Calculated properties

According to r2SCAN meta-GGA, tetragonal ordered Sr0.8Ca0.2Au (space group P4/mmm, No. 123) has a cell volume per atom of 26.8 Å^3/atom. According to r2SCAN meta-GGA, orthorhombic La6N3S4Br (space group Pnma, No. 62) has a hole effective mass along the b axis of 0.92 m0 and a mh* (∥ a) of 7.5 m0. According to r²SCAN+U, triclinic NiCo2Mn3P6O24 (space group P1, No. 1) has an electron band mass of 1.10 m0. According to r2SCAN meta-GGA, Cu2ZrSe2S (space group C2/m) has a DOS effective mass md* of the conduction band of 1.2 m0, a 300 K effective density of conduction-band states NC of 3.1e+19 per cm³, an energy difference between the first and second conduction bands of 0.52 eV, a hole eff. mass of 0.69 m0, a hole DOS mass mdh of 1.1 m0 and a NV (300 K) of 2.9e+19 per cm³.